Simulation summary

added Be atom in a-TaN, initially placed in the largest voids and relaxed, averaged over sites by DFT-r2SCAN (remark: a learned potential made the glass) => magnetic moment of Be (at the easiest hop's saddle) 0.0 μB, distance from Be to its nearest atom (at the easiest hop's saddle) 1.67 Å